Calculated properties

| Formula | Space group | Case | observed | Functional | Result |
|---|---|---|---|---|---|
| zirconium silicon telluride | P4/nmm | - | - | SCAN+rVV10 | N(E) within ~0.4 eV of E$_F$ 0.216 states/eV per atom |
| 2H-tungsten diselenide | - | +1.5% [11-20]/[0001] shear strain | unstrained WSe2 (2H, P63/mmc): band gap 1.2 eV (bulk, indirect) | HSE06+D3(BJ) | computed electronic band gap 1.49 eV |
| La$_4$Ni$_4$As$_2$SbP | Imm2 | - | - | GGA-PBEsol | computed electronic band gap 0.00 eV |
| LaFeGe$_3$ | I4mm | - | - | mBEEF | N(E) within ~0.2 eV of E$_F$ 0.457 states/eV per atom |